When Na2WO2F4 [C2/m] is calculated with PET-OMat-S (machine-learned potential), the lowest optical-branch frequency at the BZ center (negative for an imaginary mode) is -81.25 cm^-1.